Simulation summary

| compound | space group | system | functional | remark | result | experimental value |
|---|---|---|---|---|---|---|
| DyNiB$_{4}$ | I4/mmm | - | DFT-PBE | - | formation energy from the elements -0.6 eV per atom | - |
| Hf4SSe5Te2 | Pm | - | PBE+D3(BJ) | - | formation energy from the elements -1.1 eV per atom | - |
| Ga$_{2}$SbBr | R-3m | - | DFT-PBE | - | calculated E$_{g}$ 0.0 eV | - |
| cubic perovskite calcium hafnate | Pm-3m | - | DFT-PBE | - | calculated E$_{g}$ 3.7 eV | - |
| strontium hafnate | Cmcm | ε_[100] = +1%, uniaxial | DFT-PBE | doubtful | directional harmonic mean hole mass ⟨1/m$_{h}$*⟩⁻¹ 1.792 mₑ | - |
| C$_{2}$Si | Imm2 | - | DFT-PBE | - | directional harmonic mean hole mass ⟨1/m$_{h}$*⟩⁻¹ 0.464 mₑ | - |
| HfTi$_{3}$O$_{8}$ | P3m1 | - | SevenNet-l3i5 (machine-learned potential) | - | volume 26 Å^3/atom | - |
| PbSi$_{3}$C$_{2}$Ge$_{2}$ | R3m | - | DFT-PBEsol | - | D$_{calc}$ 5.906 g cm⁻³; avg. NN distance r$_{NN}$ 2.152 angstrom; unit cell dimension a 3.162 angstrom; c-axis lattice parameter 44.90 angstrom; mean first-shell distance ⟨R⟩ for the Pb site 2.425 angstrom | - |
| Hf$_{4}$Ni$_{7}$Ge$_{6}$ | Im-3m | under biaxial strain of +4.5% in the (001) plane | DFT-PBEsol | - | density of states N(E) averaged over approximately E$_{F}$ ± 0.4 eV 0.695 states/eV per atom; E$_{strain}$ 39.07 meV per atom; average in-plane normal stress (+ tensile, − compressive) 9.550 GPa | - |
| cadmium chromium sulfide thiospinel | - | in the ferromagnetic phase | LAK | - | calculated E$_{g}$ 1.5 eV | CdCr2S4 (spinel, Fd-3m): optical gap 1.57 eV (absorption edge) |
| Hf$_{4}$ZrN$_{5}$ | I4/mmm | - | PET-MAD-S 1.6 (machine-learned potential) | - | frequency of the lowest Γ-point optical mode (negative values denote imaginary frequencies) 73.71 cm^-1 | - |
| WTiV$_{2}$O$_{8}$ | P2/m | ε_[001] = +1.5%, uniaxial | DFT-PBE | - | unit cell dimension a 4.651 angstrom; b-axis lattice constant 2.899 angstrom; c-axis lattice parameter 9.523 angstrom; D$_{calc}$ 5.970 g cm⁻³; avg. NN distance r$_{NN}$ 1.941 angstrom; distance from tungsten to the closest atom in its first coordination shell 1.930 angstrom | - |
| Zr$_{2}$Mo$_{5}$CrN$_{8}$ | P2/m | - | SCAN | - | calculated E$_{g}$ 0.0 eV | - |
| YZnGaO$_{4}$ | R3m | under biaxial strain of -0.8% in the (10-10) plane | BLYP | doubtful | directional harmonic mean hole mass ⟨1/m$_{h}$*⟩⁻¹ 1.691 mₑ | - |
| Ba$_{2}$BiPbS$_{6}$ | C2/m | - | DFT-r2SCAN | - | formation energy from the elements -1.0 eV per atom | - |
| Ge$_{3}$Sn | P-4m2 | ε_[110] = +2.4%, uniaxial | TPSS | - | density of states N(E) averaged over approximately E$_{F}$ ± 0.2 eV 0.064 states/eV per atom; E$_{strain}$ 3.154 meV per atom; σ (uniaxial, tension positive) 1.586 GPa | - |